pristine NiSi(010) in the Pnma setting with b as the smallest lattice parameter, surface Ni atom (bonded to H and 4 Si, and to Al of the adsorbate; 0.1 Å above the adsorbate-free surface's top heavy atom) beside reacted AlHMe2 (split into CH4Al (on Ni and Si) and CH3 (on Si)), surface coverage 0.89 nm⁻² / r2SCAN ΔSCF on r2SCAN+rVV10 geometries (remark: its lab check passed, but had no case like this; the thin slab distorts; the surface is metastable, as it has a lower form; other products may be lower) / XPS chemical shift of Ni 2p3/2 from the substrate component: -0.26 eV / Ni 2p3/2 XPS shift due to initial-state effects, measured from the substrate's own peak: -0.26 eV / screening component of the substrate-referenced nickel 2p3/2 binding-energy shift: 0.00 eV